formula & space group & system & functional & remark & result \\
\hline
α-cristobalite SiO2(101) slab bearing 4.9 single silanols (≡Si-OH) per square nanometer of surface & - & gain peak (mostly the C-C stretch of CH3 bonded to C) in the infrared difference spectrum (after less before, reacting groups only, field normal to the surface, 20 cm-1 line width) of the step O-H* + Mo(NtBu)2(NMe2)2 → O-Mo(NtBu)2(NMe2)* + HNMe2, computational cell 1.6 nm² in area & r2SCAN+rVV10 & such values missed their lab check in r2SCAN+rVV10; the product may have lower forms & vibrational frequency in the harmonic approximation 1231 cm⁻¹ \\
HfO2 & Pca21 & Ti on Hf's site next to interstitial H, charge 0, C1 symmetry, local vibrational mode: the highest of 3, mainly a stretch of O-H & HSE06 at r2SCAN's lattice & - & vibrational frequency in the harmonic approximation 3694 cm⁻¹ \\
Si(110) with an adlayer of H & - & band of the Ge-H stretch of GeH bonded to three Si (2 modes per cell) at the reacting site before the step H* + H* → H2(g) (at two top atoms that face each other across a trough (Ge-H and Ge-H)), computational cell 1.3 nm² in area & r2SCAN+rVV10 & - & ω_harm (intensity-weighted mean) 2060 cm⁻¹; Morse-corrected vibrational frequency 1980 cm⁻¹; harmonic frequency with H replaced by D 1466 cm⁻¹ \\
(0001)-oriented β-Si3N4 with 6.0 NH2 and 6.0 NH surface species per nm² & - & band of the scissor of NH2 bonded to Si (one mode per cell) at the reacting site before the step N-HfCl3* + N2H4 → N-HfCl2(NHNH2)* + HCl (earlier: HfCl4 binds at N-H and loses Cl as HCl), computational cell 1.5 nm² in area & rev-vdW-DF2 & such values missed their lab check in r2SCAN+rVV10 & vibrational frequency in the harmonic approximation 1509 cm⁻¹ \\